Simulation summary

crystal & case & method & remark & Ga 2p3/2 BE (vs. E_vac of the adsorbate-free surface, one-point calibration to experiment) [eV] \\
\hline
clean In0.5Ga0.5As(110) slab & surface Ga atom (bonded to 3 As, and to O of the adsorbate; 0.6 Å below the adsorbate-free surface's top heavy atom) beside intact adsorbed iPrOH, coverage 0.69 per nm² & PBEsol ΔSCF on r2SCAN+rVV10 geometries & its lab check passed, but had no case like this; the alloy is an ordered stand-in; its calibration, in a metal, may not carry over & 1121.72 \\
clean GaAs(110) slab & surface Ga atom (bonded to 3 As, and to C of the adsorbate; 0.5 Å below the adsorbate-free surface's top heavy atom) beside intact adsorbed CO, coverage 0.74 per nm² & PBEsol ΔSCF on r2SCAN+rVV10 geometries & its lab check passed, but had no case like this; its calibration, in a metal, may not carry over & 1121.95 \\
amorphous InGaZnO4 with a surface OH density of 6.9 nm⁻² & surface Ga atom (bonded to 3 O, and to N of the adsorbate; 1.0 Å below the adsorbate-free surface's top heavy atom) beside the adsorbed product of the step O-H* + O-Zr(NMe2)3* → (O)2Zr(NMe2)2* + HNMe2 (earlier: Zr(NMe2)4 binds at O-H and loses NMe2 as HNMe2), coverage 0.86 per nm² & HSE06 ΔSCF on r2SCAN+rVV10 geometries & its lab check passed, but had no case like this; one small patch, and a learned potential made the glass; the surface is metastable, as it has a lower form; its calibration, in a metal, may not carry over; the product may have lower forms & 1122.22 \\
fluorinated β-Ga2O3(010), with 2.9 terminal F and 8.7 bridging F per nm² & surface Ga atom (bonded to 2 O and 2 F, and to Cl of the adsorbate; 1.2 Å below the adsorbate-free surface's top heavy atom) beside reacted HfCl4 (split into Cl3Hf (on F and Ga) and Cl (on Ga)), coverage 0.73 per nm² & HSE06 ΔSCF on r2SCAN+rVV10 geometries & its lab check passed, but had no case like this; the surface is metastable, as it has a lower form; its calibration, in a metal, may not carry over; other products may be lower & 1125.30 \\
Ge(100)-(2×1) with the dangling bond of every dimer atom saturated by one H & Ga atom (in C2H6Ga; bonded to 2 C, and to Ge of the surface) of reacted GaMe3 (split into C2H6Ga (on Ge) and CH3 (on Ge)), coverage 0.78 per nm² & PBEsol ΔSCF on r2SCAN+rVV10 geometries & its lab check passed, but had no case like this; its calibration, in a metal, may not carry over; other products may be lower & 1121.76 \\
bare GaN(10-10) & surface Ga atom (bonded to 3 N, and to C of the adsorbate; 0.1 Å below the adsorbate-free surface's top heavy atom) beside intact adsorbed acetylacetone (enol), coverage 1.01 per nm² & r2SCAN ΔSCF on r2SCAN+rVV10 geometries & its lab check passed, but had no case like this; its calibration, in a metal, may not carry over; at best metastable, as a reacted form is lower & 1122.03 \\